DFT results

Q: What does r2SCAN give for Mo2Co3Ga (P63/mmc)?
A: The reflectivity (450 nm) is 57 %, the reflectivity (550 nm) is 60 %, the reflectivity (633 nm) is 60 % and the reflectivity (650 nm) is 60 %.

Q: What does r2SCAN give for the Y-Mg-Ir-Zn compound Y3Mg3IrZn2 (P-62m)?
A: The absorption cross section per unit volume of a small sphere in water from 400 to 700 nm is 26 μm²/μm³ and the absorption cross section per unit volume of a small sphere in water from 700 to 1350 nm is 5.9 μm²/μm³.

Q: What does r2SCAN give for the Nb-Co-Ga compound Nb6CoGa2 (P-62m)?
A: The absorption cross section per unit volume of a small sphere in water from 400 to 700 nm is 12 μm²/μm³ and the absorption cross section per unit volume of a small sphere in water from 700 to 1350 nm is 3.8 μm²/μm³.

Q: What does r2SCAN+rVV10 shifted to the HSE06 gap give for C12H12Cu2N2O10 (P-1)?
A: The static refractive index n(0) is 1.95, the ion-clamped dielectric constant is 3.82, the 589 nm refractive index is 2.10, the long-wavelength birefringence is 0.693, the birefringence at a wavelength of 589 nm is 0.911 and the direct absorption onset at α = 1 μm⁻¹ is 2.94 eV.

Q: What does r2SCAN+rVV10 give for PtAsSe4 (C2/m)?
A: The ρλ along the worst axis is 66.1 ×10⁻¹⁶ Ω m².

Task: estimate the r2SCAN shifted to the HSE06 gap result for Cu2GaAlS4 (copper gallium aluminum sulfide) (I-4).
Answer: calculated optical absorption onset relative to Eg 0.13 eV, direct absorption onset at α = 10 μm⁻¹ 3.56 eV, direct contribution to the absorption coefficient at 589 nm 0.00 per μm and ideal solar cell efficiency η (thickness L = 0.5 μm, direct absorption) 8.3 %

Task: estimate the r2SCAN result for SrMgNiZn2 (Imm2).
Answer: Ni 3d orbital occupancy per atom 9.2, nickel 3d band centre (filled states only, Fermi level at zero) -1.48 eV, Zn 3d orbital occupancy per atom 10 and zinc 3d band centre (filled states only, Fermi level at zero) -7.34 eV

Q: What does r2SCAN give for MnNiRuSn (F-43m)?
A: The absorption cross section per unit volume of a small sphere in water from 400 to 700 nm is 14 μm²/μm³ and the absorption cross section per unit volume of a small sphere in water from 700 to 1350 nm is 6.5 μm²/μm³.

Q: What does r2SCAN give for Cs2MnH6 (P63mc)?
A: The on-site magnetic moment m_Mn is 2.38 μ_B.

Q: What does r2SCAN+rVV10 give for C7H9NO6S (P-1)?
A: The energy above the ground-state hull is 140 meV/atom, the atomisation energy per atom is 4.78 eV atom⁻¹ and the ρ is 1.77 g/cm3.

Task: estimate the r2SCAN result for CaNi2Sb2 (P4/nmm).
Answer: reflectivity (450 nm) 35 %, reflectivity (550 nm) 37 %, reflectivity (633 nm) 44 % and reflectivity (650 nm) 47 %

Q: What does r2SCAN give for ScPd6Sb2 (scandium palladium antimonide) (C2/m)?
A: The real part of the dielectric constant at a wavelength of 633 nm is -1.1 and the imaginary part of the dielectric function at 633 nm is 16.